According to r2SCAN, CdIn2Se2Te2 in C2 has a mean distance from In to its 4 nearest neighbours of 2.712 Å.
At the HSE06 level, In2PSb in Cm shows a mean distance from In to its 4 nearest neighbours of 2.697 Å.
According to PBEsol, HfIn2Pt2 in C2/m has a mean distance from In to its 4 nearest neighbours of 2.811 Å.